α′-Ag3In, under +1.8% shear between [110] and [001]; DFT-HSE06; density of states within about 0.2 eV of the Fermi energy: 0.245 states/eV per atom; average vF: 14.21 10⁵ m/s; elastic strain energy: 0.959 meV atom⁻¹; shearing stress: 0.931 GPa
RuRh3Pt4 (space group P4/mmm); AM05; density of states within about 0.2 eV of the Fermi energy: 1.267 states/eV per atom
CaScCu2Pb2 (space group No. 164); DFT-r2SCAN; density of states within about 0.2 eV of the Fermi energy: 0.411 states/eV per atom
MgNb2Si2 (space group No. 127); SOGGA; density of states within about 0.2 eV of the Fermi energy: 0.684 states/eV per atom
ZrIr2 (space group No. 65); DFT-PBEsol; density of states within about 0.2 eV of the Fermi energy: 0.600 states/eV per atom
Sb2Al3P5 (space group No. 119), under an applied pressure of 3 GPa; DFT-PBEsol; density of states within about 0.2 eV of the Fermi energy: 0.154 states/eV per atom
SrPbP (space group No. 129), under an applied pressure of 4.5 GPa; PBEsol+D3(BJ); density of states within about 0.2 eV of the Fermi energy: 0.248 states/eV per atom
Sb3GaP4 (space group No. 156), lattice parameters set to In3GaP4 values; HISS+SOC; density of states within about 0.2 eV of the Fermi energy: 0.262 states/eV per atom
Pd2NiAl3 (space group P4/mmm); vdW-DF-C09; density of states within about 0.2 eV of the Fermi energy: 0.358 states/eV per atom
In4PSb3 (space group No. 160); DFT-r2SCAN; density of states within about 0.2 eV of the Fermi energy: 0.037 states/eV per atom
TiPt5P (space group No. 123), lattice parameters set to ScPt5P values; OFR2; density of states within about 0.2 eV of the Fermi energy: 0.593 states/eV per atom
PtAu2 (space group No. 164); HISS; density of states within about 0.2 eV of the Fermi energy: 0.302 states/eV per atom; average vF: 11.10 10⁵ m/s
Ir2Ag5 (space group C2/m); DFT-HSE06; density of states within about 0.2 eV of the Fermi energy: 0.422 states/eV per atom
CuAuAgIn (space group No. 119); DFT-HSE06; density of states within about 0.2 eV of the Fermi energy: 0.259 states/eV per atom; average vF: 13.93 10⁵ m/s; Voigt–Reuss–Hill shear modulus: 23.10 GPa; VRH Young's modulus: 64.51 GPa; C11: 114.2 GPa; C12: 91.16 GPa
CoPdNi4 (space group No. 156), +2.4% axial strain along [11-20] at fixed cross-section; DFT-PBEsol; density of states within about 0.2 eV of the Fermi energy: 1.448 states/eV per atom; electron spin polarization in an energy window around EF: -74.99 %; largest local magnetic moment (spin contribution): 1.778 μB; elastic strain energy: 7.397 meV atom⁻¹; longitudinal stress in uniaxial tension (+) or compression (−): 8.213 GPa
SrMg2Sn2 (space group No. 139), -1.2% axial strain in the [110] direction; r2SCAN-L; density of states within about 0.2 eV of the Fermi energy: 0.319 states/eV per atom; elastic strain energy: 0.859 meV atom⁻¹; longitudinal stress in uniaxial tension (+) or compression (−): -0.553 GPa
Ag3PdNi (space group No. 10); HSE12; density of states within about 0.2 eV of the Fermi energy: 0.230 states/eV per atom; largest local magnetic moment (spin contribution): 1.049 μB
Sc4MgAg (space group No. 123); DFT-PBEsol; density of states within about 0.2 eV of the Fermi energy: 1.899 states/eV per atom; Voigt–Reuss–Hill shear modulus: 24.47 GPa; VRH Young's modulus: 64.48 GPa; C11: 86.13 GPa; C12: 33.77 GPa; C13: 55.10 GPa
TaPt2SSe5 (space group No. 156); rVV10; density of states within about 0.2 eV of the Fermi energy: 0.304 states/eV per atom; Voigt–Reuss–Hill shear modulus: 25.74 GPa; VRH Young's modulus: 65.00 GPa; C11: 136.7 GPa; C12: 42.86 GPa; C13: 25.68 GPa
CaNiCuSi (space group No. 187); DFT-r2SCAN; density of states within about 0.2 eV of the Fermi energy: 0.439 states/eV per atom
Cu2Sn2As3Sb (space group No. 5); DFT-PBEsol; density of states within about 0.2 eV of the Fermi energy: 0.448 states/eV per atom
Ti5Mo (space group No. 65); OFR2; density of states within about 0.2 eV of the Fermi energy: 1.334 states/eV per atom
Gd2MnFe2 (space group Immm), at 7.5 GPa; DFT-PBEsol; density of states within about 0.2 eV of the Fermi energy: 1.033 states/eV per atom; electron spin polarization in an energy window around EF: 0.84 %; largest local magnetic moment (spin contribution): 7.073 μB
HfZrV2Si2 (space group No. 107); DFT-r2SCAN; density of states within about 0.2 eV of the Fermi energy: 0.496 states/eV per atom